First-principles data

[HSE06 ΔSCF on r2SCAN+rVV10 geometries] a-InGaZnO4 with OH coverage of 6.9 nm⁻², O atom (bonded to C; accepting an H bond from O) of intact adsorbed CO2, adsorbate coverage of 0.86 per nm² (remark: not checked against measurements; one small patch, and a learned potential made the glass; the surface is metastable, as it has a lower form; at best metastable, as a reacted form is lower; a bond of the surface opens): core-level O 1s binding-energy shift (relative to O bonded to C in gaseous CO2) = -5.26 eV